| formula | symmetry | system | method | remark | result |
|---|---|---|---|---|---|
| gas-phase reaction ScEt3 + NH3 → ScEt2(NH2) + C2H6 | - | - | r2SCAN-D4//PBE0-D3(BJ) | not checked against measurements; the reactants first form a complex; the barrier from the reactants' complex may be much higher | activation enthalpy at 298 K (one step, from separated reactants) -54.7 kJ/mol |
| reaction Al(C2H5)(Cp)* → Al(C2H5)* + (Cp)* on Al-terminated RuAl(100) | - | - | r2SCAN+rVV10//rev-vdW-DF2 | the same calculation in rev-vdW-DF2 missed its lab check; the barrier may be too low, as DFT didn't follow the whole path | activation barrier from the adsorbed reactant 1.42 eV |
| gaseous SiF(OMe) | - | name: fluoro(methoxo)silicon | B2GP-PLYP-D3(BJ)//ωB97X-D3(BJ) | not checked against measurements | vertical ionization energy 10.06 eV; adiabatic ionization energy 9.39 eV |
| shorted ferroelectric capacitor of (001)-oriented ZrO$_{2}$ (space group Pca2_1) with LaO-terminated LaNiO$_{3}$(001) electrodes | - | 8 cation planes thick, cubic perovskite LaNiO3 strained to fit the film, abrupt single-domain model, polarization counted from cubic fluorite | PBEsol on r2SCAN+rVV10 geometries | the same calculation in r2SCAN+rVV10 missed its lab check; the electrode is strained by up to 5.7%; an electrode reconstructed; includes any change in the interface's bonding | change in the electron barrier on polarization switching (pointing away from the electrode minus toward it) 0.28 eV |
| gaseous SiH2(NiPr2) | - | name: (diisopropylamido)dihydridosilicon | ωB97X-D3(BJ) | - | Hirshfeld charge on the Si atom 0.18 e; Hirshfeld charge on each lone H on the central Si -0.08 e; Hirshfeld charge on the diisopropylamido ligand -0.02 e; Hirshfeld spin population on the Si atom 0.68; Hirshfeld spin population on each lone H on the central Si 0.06; Hirshfeld spin population on the diisopropylamido ligand 0.20 |
| amorphous In-Zn-O with In:Zn = 1:1 | - | Zn atom (bonded to 5 O at 2.06 to 2.22 Å), quenched sample no. 2, free of defects | r2SCAN with semicore states | such values missed their lab check; a learned potential made the glass | quadrupole coupling C_Q of ⁶⁷Zn 24.9 MHz |
| gaseous SnH3(OMe) | - | name: trihydrido(methoxo)tin | ωB97X-D3(BJ) | - | shortest Sn-H distance (center to ligand) 1.693 Å; longest Sn-H distance (center to ligand) 1.704 Å; Sn-O distance 1.964 Å; smallest H-Sn-H angle 111 degrees; largest H-Sn-H angle 113 degrees; smallest H-Sn-O angle 104 degrees |
| N$_{2}$ adsorbate on dimerized Si$_{0.5}$Ge$_{0.5}$(100), 2×1 reconstruction, every dimer atom carrying exactly one Cl | - | 0.82 intact molecules per nm² | r2SCAN+rVV10 | one random arrangement of the alloy | shortest nonbonded distance from adsorbate N to surface Cl 3.45 Å; largest change in N-N bond length on adsorption 0.000 Å |
| (210) slab in vacuum with 16 cation layers cleaved from bulk rock-salt MgO (space group Fm-3m) | - | 2×1 supercell, 4 H$_{2}$O adsorbed on each surface per 39 Å² cell | one-shot HSE06 on r2SCAN+rVV10 orbitals and geometries | not checked against measurements; sensitive to the arrangement of H; the k-mesh can miss a band edge | ionisation energy (mean of both faces) 4.93 eV; electron affinity (mean of both faces) 0.71 eV; computed band gap (counting any surface states) 4.2 eV |
| the aqueous cleavage of the Si-O bond of Si(OH)2F-OSiH3 (a cluster model of SiO2) by water (helped by HF) | - | 3 further explicit waters, etchant at 1 mol/L, associative path | PBE0-D3(BJ)/SMD//B3LYP-D4 | this method missed its lab check; the change with temperature is unreliable | log10 of the Eyring rate per bond in s⁻¹ (80 °C, 1 mol/L of etchant) 1.2 |
| a free-standing (010) film of 8 cation layers cut from polar orthorhombic (Pca21) Hf0.5Zr0.5O2 | - | polar axis c, Hf and Zr in alternate planes, with 2 × (O replaced by 2 F) on each face per 27 Å² cell | r2SCAN on r2SCAN+rVV10 geometries | not checked against measurements | surface energy (mean of both faces, relative to the crystal and free HF and H2O at 0 K) -1.2 J/m²; energy relative to the bulk monoclinic (P21/c) phase and free HF and H2O at 0 K -198.9 meV per cation; energy of the crystal that it was cut from relative to the bulk monoclinic (P21/c) phase 54.6 meV per cation; energy change from the bare film (per O replaced by 2 F, taking up HF and giving off H2O, negative if favorable) -2.640 eV; magnitude of the difference between its faces' vacuum levels 0.00 eV |
| gas-phase reaction TiCl3(NEtMe) → TiCl3(NHMe) + C2H4 | - | - | CCSD(T)//PBE0-D3(BJ) | not checked against measurements | reaction enthalpy at 298 K 93.6 kJ/mol |
| Si2N2O | Cmc21 | Al on Si's site, charge +1, spin 1, about C1 symmetry, nucleus: Al with 1 O at 1.67 Å and 3 N at 1.79 to 1.90 Å, part of the defect, 1.88 Å from the atom with the most spin | r2SCAN on HSE06 geometries | - | net spin on the atom (in its Voronoi cell) -0.011 electrons |
| NiSi | Pnma | free-standing 1.5 nm diameter [100] nanowire, 76 atoms per repeat, as Ni38Si38, 300 K, current along the wire, by projection on atomic spheres | r2SCAN meta-GGA | the k-mesh may miscount a channel | share of the ballistic conductance (on the undercoordinated atoms) 50.0 % |
| clean RuO$_{2}$(110) surface | - | 1.18 nm^2 surface supercell | RPBE//r2SCAN+rVV10 | its electronic state is in doubt | work function 5.35 eV |
| α-cristobalite SiO2(101) with 4.9 single silanols per nm² | - | reaction O-Mo(NtBu)2(NMe2)* + H2S → O-Mo(NtBu)2(SH)* + HNMe2 (co-reactant's ligand exchange; following O-H* + Mo(NtBu)2(NMe2)2 → O-Mo(NtBu)2(NMe2)* + HNMe2; the grafted Mo is bonded to one O of the surface), 1.63 nm² cell | HSE06-D3(BJ)//r2SCAN+rVV10 | not checked against measurements | adsorption energy before reaction (negative if bound) -0.51 eV; reaction energy (from the separated reactants to the separated products) -0.05 eV; reaction energy (from the separated reactants to the separated products, at the best site found) -0.34 eV; reaction energy (from the separated reactants to the adsorbed products, before desorption) -0.44 eV; desorption energy of the gaseous product 0.40 eV |
| 0.25 ML O(fcc)/Ir(111)-(2×2) | - | surface Ir atom (bonded to 9 Ir, and to S of the adsorbate; 1.2 Å below the adsorbate-free surface's top heavy atom) beside adsorbed atomic S, surface coverage 0.98 nm⁻² | r2SCAN+rVV10 | - | shortest bond length Ir-Ir 2.70 Å; longest bond length Ir-Ir 2.78 Å; bond length Ir-S (to the adsorbate) 2.28 Å |
| clean TiN(100) surface | - | HfCl4 adsorbed on a full inhibitor layer of aniline (bound by aniline → C6H6N* + ½ H2; 4.5 per nm²), simulation cell cross-section 1.78 nm² | r2SCAN+rVV10 | - | shortest distance from the molecule's Hf to an inhibitor's C 2.87 Å; height of the precursor's Hf above the undisturbed layer's top heavy atom 2.5 Å; net Bader charge of the adsorbed molecule -0.07 e |
| bare tetragonal SrTiO3(001), TiO2-ended | - | surface Ti atom (bonded to 5 O; 0.1 Å below the surface's top heavy atom; one of 8 alike) | r2SCAN ΔSCF on r2SCAN+rVV10 geometries | its lab check passed, but had no case like this; the real surface's full reconstruction is left out; its calibration, in a metal, may not carry over; less sure for a transition metal in a compound | core-level Ti 2p3/2 binding energy (from the vacuum level, calibrated to one measured line) 461.84 eV |
| gas-phase ion-pair formation e⁻ + HNMe2 → NHMe⁺ (rearranged) + CH3⁻ + e⁻ | - | parent molecule: dimethylamine | PBE0-D3(BJ)//ωB97X-D3(BJ) | not checked against measurements | thermochemical threshold energy at 0 K 9.50 eV |
| BaTiO$_{3}$ (perovskite) | - | (001)-oriented film under -3% biaxial strain, space group P4mm | r2SCAN+rVV10 | not checked against measurements | share of O in the valence band edge 0.99; share of Ti in the conduction band edge 0.97 |
| Mo$_{3}$Al | Pm$\bar{3}$n | chlorine trapped by the aluminum vacancy, Cl at a site neighboring 11 Mo | RPBE on rescaled r2SCAN geometries | not checked against measurements | binding energy of interstitial Cl to the vacancy (positive if they attract, without zero-point energy) 5.24 eV; binding energy of interstitial Cl to the vacancy (positive if they attract, with zero-point energy from r2SCAN) 5.28 eV |
| monoclinic HfO2 | P21/c | interstitial O, net spin 1 μB at charge -1 and 0 μB at charge -2 | DD-r2SCAN | one charge is never the lowest (negative U) | transition level above valence band (-1/-2) 2.58 eV; transition level below conduction band (-1/-2) 4.00 eV |
| reaction Rh(acac)(CO)2* → Rh(acac)(CO)* + CO* on Rh(111) precovered with 10.2 O per nm² | - | 1.57 nm² cell, acac: acetylacetonate | rev-vdW-DF2 | this method missed its lab check on clean surfaces' barriers; any barrier to entering the layer is left out; DFT didn't follow the whole path | energy of the transition state relative to the gas-phase reactant -0.76 eV |
| fragmentation pathway [NbOF$_{3}$]⁺ → NbF$_{3}$ + [O]⁺ (gas phase) | - | - | ωB97M-V//ωB97X-D3(BJ) | not checked against measurements; a ground state's spin is unsure | dissociation energy at 0 K 9.25 eV |
| low-density a-InGaZnO$_{4}$ (ρ = 5.24 g/cm³) | - | Zn atom (neighbours O at 1.94, 1.96, 1.99 and 2.12 Å; nearest metal Zn at 3.07 Å; 2.71 Å from the defect) at interstitial H (charge +1; as a hydroxyl; nearest metals In at 2.6 Å, Zn at 2.7 Å, Zn at 2.7 Å, Zn at 2.7 Å and Ga at 3.3 Å) | LAK on r2SCAN geometries | such values missed their lab check; a learned potential made the glass | quadrupole coupling C_Q of ⁶⁷Zn 13.3 MHz; field-gradient asymmetry η 0.71 |
| CH$_{2}$CH adspecies on the Si termination of C54 TiSi$_{2}$(111) | - | - | r2SCAN+rVV10//rev-vdW-DF2 | the same calculation in rev-vdW-DF2 missed its lab check | formation energy (against CH4(g) and H2(g)) 1.95 eV |
| wurtzite gallium(III) nitride | P6$_{3}$mc | Ga-site Rh, total spin moment of 2 μB in the 0 charge state and 3 μB in the -1 charge state | HSE06 hybrid DFT | such values missed their lab check | relaxation energy (charge 0, from the geometry of charge -1) 0.63 eV; Huang Rhys factor (charge 0, from the geometry of charge -1) 13; effective phonon energy (charge 0, along the 0/-1 configuration coordinate) 43 meV; relaxation energy (charge -1, from the geometry of charge 0) 0.66 eV; Huang Rhys factor (charge -1, from the geometry of charge 0) 14; effective phonon energy (charge -1, along the 0/-1 configuration coordinate) 41 meV |
| bare ($\bar{1}$11) surface of monoclinic ZrO$_{2}$ | - | ligand transfer O* + SOCl2 → O-SOCl* + Cl*, which hands Cl to a top Zr atom (originally bonded to 6 O), 1.33 nm^2 surface supercell | r2SCAN+rVV10 | the ligand ends on another atom | length of the new Cl-Zr bond in the product 3.14 Å; length of the new S-O bond in the product 1.52 Å |
| an isolated pair of neutral Zr and Nb atoms | - | lowest electronic state found, the interaction energy over the bare nuclei's repulsion | scalar-relativistic r2SCAN | not checked against measurements | screening function (0.3 Å apart) 0.127; screening function (0.35 Å apart) 0.0997; screening function (0.4 Å apart) 0.0810; screening function (0.45 Å apart) 0.0647; screening function (0.5 Å apart) 0.0513; screening function (0.6 Å apart) 0.0341 |
| the gas-phase dissociative ionization e⁻ + SiF4(NH3) → SiF4⁺ + NH3 + 2 e⁻ | - | - | CCSD(T)//ωB97X-D3(BJ) | not checked against measurements | thermochemical threshold energy at 0 K 15.82 eV |
| decomposition of surface-bound CH$_{2}$C(O)CHCCH to surface-bound CH$_{2}$CCHCCH and oxygen adatom on Mo(110) | - | - | harmonic transition-state theory on r2SCAN+rVV10//rev-vdW-DF2 | the same calculation in rev-vdW-DF2 missed its lab check on barriers | log10 of the forward rate constant in s⁻¹ (200 °C) 5.4; log10 of the forward rate constant in s⁻¹ (300 °C) 6.7; log10 of the forward rate constant in s⁻¹ (400 °C) 7.7; log10 of the backward rate constant in s⁻¹ (300 °C, per site at unit coverages) -7.0 |